Simulation summary

1. NbSe2 (space group P6_3/mmc): GFN1-xTB (tight binding) density of states within about 0.2 eV of the Fermi energy 1.456 states/eV per atom
2. MnFe2Pt4Pd5 (space group Pmmm): SevenNet-l3i5 (machine-learned potential) incompressibility 184 GPa
3. Li6CoCl8 Suzuki phase, -0.8% biaxial strain parallel to (111): GGA-PBE total magnetic moment per atom 0.20 μB/atom
4. ordered BeI1.25Br0.75 (space group P1), -1.5% biaxial strain parallel to (001): r2SCAN+D3(BJ) distance from Br to its farthest first-shell neighbor 2.194 Å, perpendicular strain ε_⊥ along the (001) normal 1.147 %